DFT results

formula & space group & theory & remark & result \\
\hline
La3O6Y & Ia-3, #206 & r2SCAN & without LO-TO splitting & top zone-centre optical mode 531 1/cm \\
AuCoO2 & P63/mmc, #194 & r2SCAN+U & - & u_rms,∥c(Co, 298 K) 0.053 Å; root-mean-square displacement of cobalt perpendicular to the c axis at 298 K 0.050 Å; u_rms,∥c(Au, 298 K) 0.058 Å; root-mean-square displacement of gold perpendicular to the c axis at 298 K 0.067 Å; u_rms,∥c(O, 298 K) 0.062 Å; root-mean-square displacement of oxygen perpendicular to the c axis at 298 K 0.063 Å \\
AuBaFS & Cmme, #67 & r2SCAN & - & vibrational free energy at 50 K 28 meV/atom; vibrational free energy at 100 K 22 meV/atom; vibrational free energy at 200 K -2 meV/atom; vibrational free energy at 298 K -36 meV/atom; vibrational free energy at 600 K -185 meV/atom; vibrational free energy at 1000 K -442 meV/atom \\
C4H6CuO5 & Pmn21, #31 & r2SCAN+rVV10 and HSE06 & signs depend on the cell's orientation & d15 coefficient 10.1 pC/N; d24 coefficient 2.6 pC/N; d31 coefficient 2.2 pC/N; d32 coefficient -3.1 pC/N; d33 coefficient 4.1 pC/N \\